Simulation summary

HSE06 + SOC gives p-type carriers in RuCa2H6 [Fm-3m] (remark: The holes are so heavy that they may hop rather than move in bands, which the calculation assumes) an absolute Seebeck coefficient S(T = 600 K) at doping level N = 1e+18 cm⁻³ of 891 μV/K, an absolute Seebeck coefficient S(T = 600 K) at doping level N = 1e+19 cm⁻³ of 692 μV/K, an absolute Seebeck coefficient S(T = 600 K) at doping level N = 1e+20 cm⁻³ of 494 μV/K and an absolute Seebeck coefficient S(T = 600 K) at doping level N = 1e+21 cm⁻³ of 295 μV/K.